Calculated properties

Compound & System & Method & Remark & Result \\
\hline
N$_{2}$O over fluorinated c-Y$_{2}$O$_{3}$(111) (bixbyite, 3.1 F_br per nm²) & adsorbed as the whole molecule, 0.52 per square nanometre & HSE06-D3//r2SCAN+rVV10 & not checked against measurements & adsorption energy (negative if bound) -0.48 eV \\
RuO$_{4}$ on hydroxylated β-Ga$_{2}$O$_{3}$(010) with 5.8 nm⁻² terminal and 5.8 nm⁻² bridging OH & adsorbed as the whole molecule, 0.73 per square nanometre & r2SCAN+rVV10 & not checked against measurements & adsorption energy (negative if bound) -0.78 eV \\
aniline adsorbed on Pt(111), with a quarter layer of O in fcc hollows (2×2) & adsorbed as the whole molecule, 0.94 per square nanometre & rev-vdW-DF2 & not checked against measurements; a bond of the surface opens & adsorption energy (negative if bound) -1.69 eV \\
Al(N(CH3)2)2I adsorbed on Al/Cu-terminated θ-CuAl2(101) & - & RPBE//rev-vdW-DF2 & the same calculation in rev-vdW-DF2 missed its lab check & adsorption energy (negative if bound) -0.89 eV; formation energy (against Al(s), CH4(g), NH3(g), HI(g) and H2(g)) 2.40 eV \\
SiI2 adsorbed on Si-terminated Mo3Si(110) precovered with 14.8 N per nm² & 1.35 nm² cell & rev-vdW-DF2 & this method missed its lab check on clean surfaces; the surface itself rearranges; the layer rearranges into a lower form than its reference; the layer has a lower arrangement that the search missed; may include a further rebuilding of the surface & adsorption energy (negative if bound) -0.67 eV \\
MeOH adsorbed on fluorinated α-Al2O3(0001), with 5.1 terminal F and 5.1 bridging F per nm² & adsorbed as the whole molecule, 0.73 per square nanometre & ωB97M-V//r2SCAN+rVV10 & not checked against measurements; a bond of the surface opens & adsorption energy (negative if bound) -1.59 eV \\
(CH3)3CNH2 adsorbed on Mo(110) precovered with 1.1 PhMe per nm² & surface cell area 1.75 nm² & r2SCAN+rVV10//rev-vdW-DF2 & the same calculation in rev-vdW-DF2 missed its lab check on clean surfaces & adsorption energy (negative if bound) -1.30 eV \\
SiF$_{4}$ on the bare GaAs(110) surface & adsorbed as the whole molecule, 0.74 per square nanometre & ωB97M-V//r2SCAN+rVV10 & the same calculation in r2SCAN+rVV10 missed its lab check & adsorption energy (negative if bound) -0.41 eV \\
AlH(CH3)2 adsorbed on Al/Sc-terminated Al3Sc(111) precovered with 2.5 (MeCp) per nm² & surface cell area 2.03 nm² & optB88-vdW//rev-vdW-DF2 & the same calculation in rev-vdW-DF2 missed its lab check on clean surfaces; the surface itself rearranges; the layer rearranges into a higher form than its reference, and a lower one may exist; may include a further rebuilding of the surface & adsorption energy (negative if bound) -1.27 eV \\
O3 adsorbed on Rh(111) precovered with 2.5 Me-amd per nm² & 1.57 nm² cell, Me-amd: N,N'-dimethylacetamidinate & RPBE//rev-vdW-DF2 & the same calculation in rev-vdW-DF2 missed its lab check on clean surfaces; includes a transfer of charge that depends on the cell, and is probably overstated; an adsorbed state may be short-lived; only a state on top of the layer, and a chemisorbed one may have been missed; it may split as it lands & adsorption energy (negative if bound) -0.84 eV \\
Al(Me-amd)Cl2 adsorbed on Al/Cu-terminated η2-CuAl(001) (axes b < c < a) & Me-amd: N,N'-dimethylacetamidinate & r2SCAN+rVV10//rev-vdW-DF2 & the same calculation in rev-vdW-DF2 missed its lab check & adsorption energy (negative if bound) -2.19 eV; formation energy (against Al(s), CH4(g), NH3(g), HCl(g) and H2(g)) -0.80 eV \\
SiH$_{4}$/PF$_{3}$-covered tetragonal MoSi$_{2}$(112) (Si-terminated, 4.0 PF$_{3}$/nm²) & surface cell area 1.24 nm² & r2SCAN+rVV10//rev-vdW-DF2 & the same calculation in rev-vdW-DF2 missed its lab check on clean surfaces; the surface itself rearranges; the layer rearranges into a lower form than its reference; an adsorbed state may be short-lived; the layer has a lower arrangement that the search missed; the search may have missed a lower arrangement of the layer & adsorption energy (negative if bound) -0.35 eV; change in adsorption energy from the clean surface (positive if weaker) -0.13 eV \\
Ni(Me-amd)2 adsorbed on Al/Ni-terminated NiAl(110) precovered with 11.0 H per nm² & 1.64 nm² cell, Me-amd: N,N'-dimethylacetamidinate & r2SCAN+rVV10//rev-vdW-DF2 & the same calculation in rev-vdW-DF2 missed its lab check on clean surfaces & adsorption energy (negative if bound) -3.42 eV; change in adsorption energy from the clean surface (positive if weaker) 0.03 eV \\
MoCl$_{5}$ + chlorinated monoclinic HfO$_{2}$($\bar{1}$11) system with 2.3 terminal and 6.9 bridging Cl per nm² & adsorbed as the whole molecule, 0.76 per square nanometre & rev-vdW-DF2//r2SCAN+rVV10 & not checked against measurements & adsorption energy (negative if bound) -0.48 eV \\
SiH3CH3 adsorbed on Si-terminated tetragonal WSi2(112) precovered with 9.6 CO per nm² & 1.24 nm² cell & optB88-vdW//rev-vdW-DF2 & the same calculation in rev-vdW-DF2 missed its lab check on clean surfaces; the surface itself rearranges; the layer rearranges into a lower form than its reference; the layer has a lower arrangement that the search missed; the search may have missed a lower arrangement of the layer; may include a further rebuilding of the surface; the layer is metastable & adsorption energy (negative if bound) -0.48 eV; change in adsorption energy from the clean surface (positive if weaker) -0.11 eV \\
TiI₄ adsorbed on an aluminum-terminated Al₃Ti(110) slab precovered with 17.9 titanium atoms per nm² & surface cell area 1.4 nm² & r2SCAN+rVV10//rev-vdW-DF2 & the same calculation in rev-vdW-DF2 missed its lab check on clean surfaces; may include the slab's own magnetism; the program warned about an electronic state; it may split as it lands & adsorption energy (negative if bound) -7.64 eV; change in adsorption energy from the clean surface (positive if weaker) -4.97 eV \\
CH$_{3}$ on Al/Co-terminated CoAl(110) with 6.6 preadsorbed Cl atoms/nm² & surface cell area 0.91 nm² & rev-vdW-DF2 & this method missed its lab check on clean surfaces & adsorption energy (negative if bound) -1.57 eV; change in adsorption energy from the clean surface (positive if weaker) 0.73 eV \\
HNMe2 adsorbed on fluorinated bixbyite In2O3(111), with 10.1 F per nm² & adsorbed as the whole molecule, 0.56 per square nanometre & ωB97M-V//r2SCAN+rVV10 & not checked against measurements; one of several forms of this termination & adsorption energy (negative if bound) -1.82 eV \\
dimethylamine on a pristine NiO(100) surface & adsorbed as the whole molecule, 0.73 per square nanometre & rev-vdW-DF2//r2SCAN+rVV10 & not checked against measurements; no Hubbard U & adsorption energy (negative if bound) -1.24 eV \\
RuCp2 adsorbed on AlN(10-10), with one F on each top Al and one H on each top N & adsorbed as the whole molecule, 1.08 per square nanometre & HSE06-D3//r2SCAN+rVV10 & not checked against measurements & adsorption energy (negative if bound) -0.61 eV \\
SnCl4 adsorbed on Si(111), with one H on each top Si atom & coverage 0.87 per nm², intact & ωB97M-V//r2SCAN+rVV10 & not checked against measurements & adsorption energy (negative if bound) -0.39 eV \\
Si$_{3}$H$_{8}$ on Ni/Si-terminated NiSi(111) with 2.6 preadsorbed PF$_{3}$ per nm² & surface cell area 1.16 nm² & RPBE//rev-vdW-DF2 & the same calculation in rev-vdW-DF2 missed its lab check on clean surfaces; an adsorbed state may be short-lived & adsorption energy (negative if bound) 0.63 eV; change in adsorption energy from the clean surface (positive if weaker) 0.36 eV \\
SiCl4 adsorbed on Si-terminated IrSi(011) (axes b < a < c) precovered with 19.1 Ir per nm² & 1.57 nm² cell & RPBE//rev-vdW-DF2 & the same calculation in rev-vdW-DF2 missed its lab check on clean surfaces; the surface itself rearranges & adsorption energy (negative if bound) 0.28 eV \\
Co(iPr-dad)2 adsorbed on Co/Si-terminated CoSi(100) precovered with 1.9 N(CH3)2 per nm² & 1.56 nm² cell, iPr-dad: 1,4-diisopropyl-1,4-diazabutadiene & r2SCAN+rVV10//rev-vdW-DF2 & the same calculation in rev-vdW-DF2 missed its lab check on clean surfaces; the energy of spin polarization is rev-vdW-DF2's; the slab's lower magnetic state isn't used & adsorption energy (negative if bound) -1.40 eV; change in adsorption energy from the clean surface (positive if weaker) 0.72 eV \\